Calculated properties

| compound | symmetry | functional | remark | E_f [eV atom⁻¹] | measured |
|---|---|---|---|---|---|
| ordered Mg0.5Hg0.25Zn0.25S | No. 121 | WC | - | -0.97 | - |
| Ag3Al | No. 187 | DFT-HSE06 | doubtful: it includes the strain energy of another functional's geometry | -0.03 | - |
| Ti2NbAl9 | No. 71 | DFT-PBEsol | - | -0.42 | - |
| LiF2H | No. 166 | DFT-PBEsol | - | -2.41 | formation enthalpy -945.3 kJ/mol, or -2.449 eV/atom (298 K) |